## SiO2 film on the Si(001) substrate in model 3, Si atom (bonded to 3 Si at 2.34 to 2.35 Å; 0.0 Å from the defect's centre; 0.7 Å into the Si from the interface) at a Si dangling bond (backed by three Si, a model of the Pb1 centre) (charge -1; 0.7 Å into the Si from the interface) in a stack
HSE06 ΔSCF results
remark: atoms' shifts narrowly missed their lab check; one small model of the interface; the frozen core made Si's shifts 12% too large in test molecules
core-level Si 2p binding-energy shift (relative to the same atom without the defect): -1.66 eV